First-principles data

Compound & System & Method & Remark & Result \\
\hline
the reaction MoCl5* → MoCl4* + Cl* on Mo(321) precovered with 16.2 B per nm² & 1.11 nm² cell & harmonic transition-state theory on optB88-vdW//rev-vdW-DF2 & the same calculation in rev-vdW-DF2 missed its lab check on clean surfaces' barriers; the search may have missed a lower arrangement of the layer; may be too fast, as any rise to the separated fragments isn't counted & log10 of the reaction probability per collision from the gas (300 °C) 0.0 \\
Rh(acac)(CO)$_2$* → Rh(acac)(CO)* + CO* on Rh(111) with 11.4 Al per nm² preadsorbed & 1.57 nm² cell, acac: acetylacetonate & harmonic transition-state theory on rev-vdW-DF2 & this method missed its lab check on clean surfaces' barriers; the layer has a lower arrangement that the search missed; the surface itself rearranges; the search may have missed a lower arrangement of the layer; may be too fast, as any rise to the separated fragments isn't counted & log10 of the reaction probability per collision from the gas (300 °C) 0.0 \\
the reaction Ru(Me-amd)2(CO)2* → Ru(Me-amd)2(CO)* + CO* on Ru(10-15) precovered with 1.8 Me-amd per nm² & 1.69 nm² cell, Me-amd: N,N'-dimethylacetamidinate & harmonic transition-state theory on optB88-vdW//rev-vdW-DF2 & the same calculation in rev-vdW-DF2 missed its lab check on clean surfaces' barriers; any barrier to entering the layer is left out; may be too fast, as any rise to the separated fragments isn't counted & log10 of the reaction probability per collision from the gas (300 °C, if the layer doesn't block it) 0.0 \\
the reaction N2H4* → NH2NH* + H* on Ir(111) precovered with 1.9 hfac per nm² & 1.61 nm² cell, hfac: hexafluoroacetylacetonate & harmonic transition-state theory on rev-vdW-DF2 & this method missed its lab check on clean surfaces' barriers; the barrier may be too high, as the path starts above the reactants' lowest state; any barrier to entering the layer is left out & log10 of the reaction probability per collision from the gas (300 °C, if the layer doesn't block it) 0.0 \\